Calculations on the product complex of the gas-phase ligand exchange Sc(N(CH3)2)3 + AlH3 → ScH(N(CH3)2)2 + AlH2(N(CH3)2) (singlet) with PW6B95-D3(BJ)//ωB97X-D3(BJ) (remark: not checked against measurements) yield a H − H(separated reactants) at 298 K of -235.4 kJ mol⁻¹.
Calculations on an intermediate of the gas-phase ligand exchange Rh(CH2CHCH2)3 + AlH(CH3)2 → RhH(CH2CHCH2)2 + Al(CH2CHCH2)(CH3)2 (singlet, with both the old and the new bonds) with PW6B95-D3(BJ)//ωB97X-D3(BJ) (remark: not checked against measurements) yield a H − H(separated reactants) at 298 K of -95.5 kJ mol⁻¹.
With PW6B95-D3(BJ)//ωB97X-D3(BJ), we obtain for the pre-reactive complex of the abstraction ReF$_{6}$ + H → ReF$_{5}$ + HF in the gas phase (triplet) (remark: not checked against measurements; strong spin-orbit coupling is left out) a H − H(separated reactants) at 298 K of 0.3 kJ mol⁻¹.
With PBE0-D3(BJ)//ωB97X-D3(BJ), we obtain for the reactant complex of the gas-phase protolysis TiF4 + HN(CH3)2 → Ti(N(CH3)2)F3 + HF (singlet) (remark: not checked against measurements) a H − H(separated reactants) at 298 K of -88.5 kJ mol⁻¹.
Calculations on the reactant complex of the gas-phase ligand exchange TaI5 + AlH3 → TaHI4 + AlH2I (singlet) with ωB97M-V//ωB97X-D3(BJ) (remark: not checked against measurements) yield a H − H(separated reactants) at 298 K of -37.6 kJ mol⁻¹.
Calculations on an intermediate of the gas-phase ligand exchange MoH2Cp2 + AlH3 → MoH3Cp + AlH2Cp (singlet, with both the old and the new bonds) with PBE0-D3(BJ)//ωB97X-D3(BJ) (remark: not checked against measurements) yield a H − H(separated reactants) at 298 K of -6.8 kJ mol⁻¹.
Calculations on the post-reaction complex of the silylation Ni(CH$_{2}$CHCH$_{2}$)$_{2}$ + Si$_{2}$H$_{6}$ → Ni(CH$_{2}$CHCH$_{2}$)(SiH$_{3}$) + SiH$_{3}$CH$_{2}$CHCH$_{2}$ in the gas phase (singlet) with ωB97M-V//ωB97X-D3(BJ) (remark: not checked against measurements) yield a H − H(separated reactants) at 298 K of -61.1 kJ mol⁻¹.
Calculations on the pre-reaction complex of the gas-phase oxidative addition NiCl$_{2}$ + NH$_{3}$ → NiH(NH$_{2}$)Cl$_{2}$ (triplet) with PBE0-D3(BJ)//ωB97X-D3(BJ) (remark: not checked against measurements) yield a H − H(separated reactants) at 298 K of -123.2 kJ mol⁻¹.
With r²SCAN-D4//ωB97X-D3(BJ), we obtain for the reactant complex of the gas-phase reaction Al(CH3CH(CH3)O)(CH3)2 + Si(OOH)(OSiH3)3 → Al(OOSi(OSiH3)3)(CH3CH(CH3)O)(CH3) + CH4 (singlet; second reactant: a molecular model of a hydroperoxide; surface modeled: silica) (remark: not checked against measurements) a H − H(separated reactants) at 298 K of -94.5 kJ mol⁻¹.
With r²SCAN-D4//ωB97X-D3(BJ), we obtain for the reactant complex of the gas-phase abstraction Ru(EtCp)(dmpd) + CH3 → Ru(cyclo[C(CHCH3)CHCHCHCH])(dmpd) + CH4 (doublet; dmpd: 2,4-dimethylpentadienyl) (remark: not checked against measurements) a H − H(separated reactants) at 298 K of -0.9 kJ mol⁻¹.
With r²SCAN-D4//ωB97X-D3(BJ), we obtain for the pre-reaction complex of the gas-phase oxidative addition CoCl$_{2}$ + NH$_{3}$ → CoH(NH$_{2}$)Cl$_{2}$ (quartet) (remark: not checked against measurements) a H − H(separated reactants) at 298 K of -115.2 kJ mol⁻¹.
Calculations on the product complex of the gas-phase reaction MoOF4 + HOSiH2OSiH2OH → MoO(OSiH2OSiH2OH)F3 + HF (singlet; second reactant: a molecular model of a pair of neighbouring silanols; surface modeled: silica) with PW6B95-D3(BJ)//ωB97X-D3(BJ) (remark: not checked against measurements) yield a H − H(separated reactants) at 298 K of -82.6 kJ mol⁻¹.
With ωB97M-V//ωB97X-D3(BJ), we obtain for an intermediate of the gas-phase protolysis CoCp2 + HI → CoCpI + CpH (doublet, whose only reacting bonds are the old Co-C and the new H-C) (remark: not checked against measurements) a H − H(separated reactants) at 298 K of 69.4 kJ mol⁻¹.
Calculations on the reactant complex of the gas-phase reaction Si(CH3)3(NHSi(CH3)3) + Si(O)(OSiH3)3 → Si(CH2)(CH3)2(NHSi(CH3)3) + Si(OH)(OSiH3)3 (doublet; second reactant: a molecular model of a non-bridging oxygen, which is an Si-O radical; surface modeled: silica) with ωB97M-V//ωB97X-D3(BJ) (remark: not checked against measurements) yield a H − H(separated reactants) at 298 K of -61.9 kJ mol⁻¹.
With PW6B95-D3(BJ)//ωB97X-D3(BJ), we obtain for the product complex of the gas-phase reaction WF6 + Si(OH)(CH3)(OSiH3)2 → W(OSi(CH3)(OSiH3)2)F5 + HF (singlet; second reactant: a molecular model of a silanol beside a methyl; surface modeled: a low-k organosilicate) (remark: not checked against measurements) a H − H(separated reactants) at 298 K of -57.2 kJ mol⁻¹.
Calculations on an intermediate of the gas-phase oxidative addition Rh(acac) + SiH2Cl2 → Rh(SiH2Cl)(acac)Cl (triplet, with both the old and the new bonds, off the path; acac: acetylacetonate) with PW6B95-D3(BJ)//ωB97X-D3(BJ) (remark: not checked against measurements; a ground state's spin is unsure) yield a H − H(separated reactants) at 298 K of -120.3 kJ mol⁻¹.
With PW6B95-D3(BJ)//ωB97X-D3(BJ), we obtain for the product complex of the gas-phase protolysis IrCp(CO)2 + HCl → IrCl(CO)2 + CpH (singlet) (remark: not checked against measurements) a H − H(separated reactants) at 298 K of -17.5 kJ mol⁻¹.
With r²SCAN-D4//ωB97X-D3(BJ), we obtain for an intermediate local minimum on the potential energy surface of the gas-phase protolysis RhF$_{6}$ + HI → RhF$_{5}$I + HF (quartet, whose only reacting bonds are the old Rh-F and the new H-F) (remark: not checked against measurements) a H − H(separated reactants) at 298 K of -112.7 kJ mol⁻¹.
With PW6B95-D3(BJ)//ωB97X-D3(BJ), we obtain for the post-reaction complex of the silylation MoBr$_{4}$ + Si$_{2}$H$_{6}$ → Mo(SiH$_{3}$)Br$_{3}$ + SiH$_{3}$Br in the gas phase (triplet) (remark: not checked against measurements) a H − H(separated reactants) at 298 K of -12.6 kJ mol⁻¹.
Calculations on the product complex of the gas-phase ligand exchange Nb(CH3)3Cl2 + AlH3 → NbH(CH3)3Cl + AlH2Cl (singlet) with ωB97M-V//ωB97X-D3(BJ) (remark: not checked against measurements) yield a H − H(separated reactants) at 298 K of -117.2 kJ mol⁻¹.
Calculations on the pre-reaction complex of the gas-phase oxidative addition Ru(CO)$_{4}$ + SiH$_{2}$Cl$_{2}$ → Ru(SiH$_{2}$Cl)Cl(CO)$_{4}$ (singlet) with ωB97M-V//ωB97X-D3(BJ) (remark: not checked against measurements) yield a H − H(separated reactants) at 298 K of -32.5 kJ mol⁻¹.
With PBE0-D3(BJ)//ωB97X-D3(BJ), we obtain for the reactant complex of the gas-phase abstraction WH2Cp2 + OH → WHCp2 + H2O (doublet) (remark: not checked against measurements; strong spin-orbit coupling is left out) a H − H(separated reactants) at 298 K of -125.0 kJ mol⁻¹.
With PBE0-D3(BJ)//ωB97X-D3(BJ), we obtain for an intermediate of the gas-phase ligand exchange YCl3 + AlH3 → YHCl2 + AlH2Cl (singlet, with both the old and the new bonds) (remark: not checked against measurements) a H − H(separated reactants) at 298 K of -152.1 kJ mol⁻¹.
With PW6B95-D3(BJ)//ωB97X-D3(BJ), we obtain for the reactant complex of the gas-phase ligand exchange MoOF4 + AlCl3 → MoOClF3 + AlCl2F (singlet) (remark: not checked against measurements) a H − H(separated reactants) at 298 K of -57.1 kJ mol⁻¹.
Calculations on the reactant complex of the gas-phase reaction CH3CH2OH + SiCl(OSiH3)3 → HCl + Si(OSiH3)3(OCH2CH3) (singlet; second reactant: a molecular model of a chloride; surface modeled: silica) with PW6B95-D3(BJ)//ωB97X-D3(BJ) (remark: not checked against measurements) yield a H − H(separated reactants) at 298 K of -30.3 kJ mol⁻¹.
With ωB97M-V//ωB97X-D3(BJ), we obtain for an intermediate in the Rh(SiCl$_{3}$)(CO)$_{2}$ + SiCl$_{4}$ channel of the gas-phase RhCl(CO)$_{2}$ + Si$_{2}$Cl$_{6}$ reaction (singlet, whose only reacting bonds are the old Rh-Cl and the new Rh-Si) (remark: not checked against measurements) a H − H(separated reactants) at 298 K of -139.2 kJ mol⁻¹.
With ωB97M-V//ωB97X-D3(BJ), we obtain for the pre-reaction complex of the gas-phase protolysis Ga(CH$_{3}$)$_{3}$ + N$_{2}$H$_{4}$ → Ga(NH$_{2}$NH)(CH$_{3}$)$_{2}$ + CH$_{4}$ (singlet) (remark: not checked against measurements) a H − H(separated reactants) at 298 K of -75.8 kJ mol⁻¹.
With PW6B95-D3(BJ)//ωB97X-D3(BJ), we obtain for the reactant complex (RC) of MoO$_{2}$Br$_{2}$(g) + cyclo[OSiH$_{2}$OSiH$_{2}$](g) → MoO$_{2}$(OSiH$_{2}$OSiH$_{2}$Br)Br(g) (singlet; second reactant: a molecular model of a siloxane ring of two Si; surface modeled: silica) (remark: not checked against measurements) a H − H(separated reactants) at 298 K of -53.5 kJ mol⁻¹.
With PW6B95-D3(BJ)//ωB97X-D3(BJ), we obtain for the product-side complex on the gas-phase abstraction pathway from MoI$_{4}$ + H to MoI$_{3}$ + HI (quartet) (remark: not checked against measurements) a H − H(separated reactants) at 298 K of -92.3 kJ mol⁻¹.
With r²SCAN-D4//ωB97X-D3(BJ), we obtain for an intermediate of the gas-phase ligand exchange Al(CH3CH(CH3)O)(CH3)2 + AlCl3 → Al(CH3)2Cl + Al(CH3CH(CH3)O)Cl2 (singlet, with both the old and the new bonds) (remark: not checked against measurements) a H − H(separated reactants) at 298 K of -226.2 kJ mol⁻¹.
Calculations on the gas-phase complex formed between TiCl4 and (CH3)2NNH2 before protolysis releases HCl and leaves Ti(CH3N(CH3)NH)Cl3 (S = 0) with ωB97M-V//ωB97X-D3(BJ) (remark: not checked against measurements) yield a H − H(separated reactants) at 298 K of -73.6 kJ mol⁻¹.
With ωB97M-V//ωB97X-D3(BJ), we obtain for the reactant complex of the gas-phase protolysis TiBr4 + N2H4 → Ti(NH2NH)Br3 + HBr (singlet) (remark: not checked against measurements) a H − H(separated reactants) at 298 K of -80.8 kJ mol⁻¹.